Simulation summary

formula	symmetry	case	method	remark	result
YGe$_{2}$TaO$_{8}$	I-4m2, tetragonal	-	HSE03	-	computed smallest direct gap 5.198 eV
Fe$_{2}$CoPd	Cmmm, orthorhombic	(001) in-plane biaxial strain of +1.5%	PET-OMat-S (machine-learned potential)	-	atomic volume 12.9 Å3/atom
Mg$_{5}$Cd$_{3}$	Cmmm, orthorhombic	-	DFT-r2SCAN	-	atomic volume 21.2 Å3/atom
BaCaSb	P4/nmm, tetragonal	-	DFT-HSE06	without LO-TO splitting	highest phonon wavenumber at q = 0 (without LO–TO splitting) 207 1/cm